Simulation summary

Within PBE, AlZr (P4/mmm) is found to have a density of states within about 0.4 eV of the Fermi energy of 0.721 states/eV per atom, an intraband plasma frequency ω_p (isotropic average) of 5.249 eV, a bare in-plane plasma frequency ω_p,ab of 5.536 eV, a ħω_p,c of 4.621 eV, a direction-averaged ρλ of 9.758 10⁻¹⁶ Ω m² and an in-plane ρ_0 × λ (⊥ c) of 8.671 10⁻¹⁶ Ω m².
Within PBE, a Sb substitutional on Sn (Sb_Sn) (next to 3 Si and 1 Sn) in SiSn (P3m1) (substitution level 1/12) is found to have a density of states within about 0.4 eV of the Fermi energy of 0.238 states/eV per atom.
Cu2Sb-type AlMnGe (P4/nmm) was studied in LDA, where its density of states within about 0.4 eV of the Fermi energy equals 0.524 states/eV per atom, its electron spin polarization in an energy window around E_F equals -20.10 % and its largest local magnetic moment (spin contribution) equals 2.148 μB. As measured, AlMnGe (P4/nmm) has an ordered moment of 1.7 μB (Cu2Sb type, for Mn, M(I) site).
Within PBEsol, Co substituting for Fe in FeNiB2 (Amm2) (25% Co) is found to have a density of states within about 0.4 eV of the Fermi energy of 0.473 states/eV per atom, an electron spin polarization in an energy window around E_F of -4.63 %, a net spin magnetization integrated over the cell of 2.613 μB and a largest local magnetic moment (spin contribution) of 1.009 μB.
ReMoS₄ (Pmma) was studied in rev-vdW-DF2, where its density of states within about 0.4 eV of the Fermi energy equals 0.422 states/eV per atom.
Within PBEsol, a Zn substitutional on Al (Zn_Al) (site 4 of 5) in Al₁₀MoW (P312) (substitution level 1/30) is found to have a density of states within about 0.4 eV of the Fermi energy of 0.199 states/eV per atom.
Within PBEsol, a P substitutional on N (P_N) in NbTi₂CN₂ (Immm) (with 10% phosphorus) is found to have a density of states within about 0.4 eV of the Fermi energy of 0.380 states/eV per atom.
A neutral Si interstitial in GeSi9C4 (Cm) (42-atom cell) was studied in GFN1-xTB (tight binding), where its density of states within about 0.4 eV of the Fermi energy equals 0.159 states/eV per atom.